K0.5Na0.5TaO3–CaHf0.25Sn0.75O3 heterointerface on a (001) SrTiO3 substrate by a dielectric-dependent hybrid + SOC -> valence-band edge of the first layer above that of the second layer 0.380 eV, theoretical energy gap of the first layer 4.01 eV, theoretical energy gap of the second layer 5.87 eV
β-Al0.25Ga1.75O3–β-Ga2O3 heterointerface on a (−201) β-Al0.25Ga1.75O3 substrate by a dielectric-dependent hybrid + SOC (remark: this method failed a lab check: barrier for holes) -> valence-band edge of the first layer above that of the second layer 0.00447 eV
AlSb–ZnTe heterointerface on a (110) AlSb substrate by HSE06 + SOC -> valence-band edge of the first layer above that of the second layer 0.376 eV, theoretical energy gap of the first layer 1.54 eV, theoretical energy gap of the second layer 1.84 eV
BaZr0.75Ti0.25O3/KTaO3 on PbSnO3(001) by a dielectric-dependent hybrid + SOC -> valence-band edge of the first layer above that of the second layer -0.413 eV, theoretical energy gap of the first layer 4.38 eV, theoretical energy gap of the second layer 3.60 eV
GaN/Al0.5Ga0.5N on ZnO(0001) by HSE06 + SOC (remark: this method failed a lab check: barrier for holes) -> valence-band edge of the first layer above that of the second layer 0.274 eV
β-AlIn0.5Ga0.5O3/β-Al1.5In0.5O3 on β-Ga2O3(−201) by a dielectric-dependent hybrid + SOC (remark: this method failed a lab check: barrier for holes) -> valence-band edge of the first layer above that of the second layer 0.269 eV
AlN–Al0.5625Ga0.4375N heterointerface on a (0001) GaN substrate by HSE06 + SOC (remark: this method failed a lab check: barrier for holes) -> valence-band edge of the first layer above that of the second layer -0.143 eV
β-Ga2O3–β-Al1.5In0.5O3 heterointerface on a (−201) β-Ga2O3 substrate by a dielectric-dependent hybrid + SOC (remark: this method failed a lab check: barrier for holes) -> valence-band edge of the first layer above that of the second layer 0.0474 eV